Simulation summary

compound; system; method; d(N–C) [angstrom]; d(N–Si) [angstrom]; distance from adsorbate N to the bonded surface Ta atom [angstrom]; z coordinate relative to the highest non-hydrogen atom of the slab without adsorbate [angstrom]
bare Ta(110) surface; N atom (bonded to 2 C and Si, and to Ta of the surface) of intact adsorbed SiMe3(NMe2), θ = 0.81 nm⁻²; r²SCAN+rVV10; 1.49; 1.83; 2.39; 2.7